r²SCAN+rVV10 predicts that C2H6 on the (101) surface of α-cristobalite SiO2 carrying 4.9 F atoms per nm² (coverage 0.61 per nm², intact) has a net QTAIM charge of the adsorbate of 0.01 e and an adsorbate-induced shift of the vacuum level of -0.06 eV.
rev-vdW-DF2 predicts that SiH2I adsorbed on Si-terminated tetragonal MoSi2(112) precovered with 2.4 (CH3)3CN per nm² (1.65 nm² cell) has a net atoms-in-molecules (AIM) charge of the adsorbate of -0.24 e, a work function change upon adsorption, ΔΦ of 0.24 eV and a highest harmonic vibrational frequency of the adsorbate of 2114 cm⁻¹.
rev-vdW-DF2 gives CHCHCCHCH on Al/Cu-terminated η2-CuAl(001) (axis setting b < c < a) a net atoms-in-molecules (AIM) charge of the adsorbate of -2.50 e, a ΔΦ upon adsorption (1 adsorbate per 1.23 nm²) of -0.20 eV and a highest harmonic vibrational frequency of the adsorbate of 3021 cm⁻¹.
rev-vdW-DF2 predicts that SiH3SiH2SiH2 adsorbed on Si-terminated CoSi2(111) precovered with 0.7 iPr-dad per nm² (1.49 nm² cell, iPr-dad: 1,4-diisopropyl-1,4-diazabutadiene) (remark: an adsorbed state may be short-lived) has a net atoms-in-molecules (AIM) charge of the adsorbate of -0.07 e, a work function change upon adsorption, ΔΦ of 0.24 eV and a highest harmonic vibrational frequency of the adsorbate of 2142 cm⁻¹.